C2 Ni1 Pa2 in I4/mmm, No. 139
functional: r2SCAN
plasma frequency: 3.33 eV
rms Fermi velocity: 3.75 ×10⁵ m/s
resistivity times mean free path: 17.9 ×10⁻¹⁶ Ω m²
lowest plasma frequency: 2.09 eV
highest plasma frequency: 3.80 eV
resistivity times mean free path along best axis: 14.6 ×10⁻¹⁶ Ω m²

Ni3 S1 Se3 V1 in R3m, No. 160
functional: r2SCAN
plasma frequency: 1.38 eV
rms Fermi velocity: 2.11 ×10⁵ m/s
resistivity times mean free path: 60.4 ×10⁻¹⁶ Ω m²
lowest plasma frequency: 1.33 eV
highest plasma frequency: 1.40 eV
resistivity times mean free path along best axis: 59.1 ×10⁻¹⁶ Ω m²

Cu1 In8 in I4/mmm, No. 139
functional: r2SCAN
plasma frequency: 8.29 eV
rms Fermi velocity: 12.9 ×10⁵ m/s
resistivity times mean free path: 9.65 ×10⁻¹⁶ Ω m²
lowest plasma frequency: 8.17 eV
highest plasma frequency: 8.53 eV
resistivity times mean free path along best axis: 9.10 ×10⁻¹⁶ Ω m²

Cu1 Ga1 La1 in Pnma, No. 62
functional: r2SCAN
plasma frequency: 3.20 eV
rms Fermi velocity: 3.75 ×10⁵ m/s
resistivity times mean free path: 19.5 ×10⁻¹⁶ Ω m²
lowest plasma frequency: 2.79 eV
highest plasma frequency: 3.41 eV
resistivity times mean free path along best axis: 16.5 ×10⁻¹⁶ Ω m²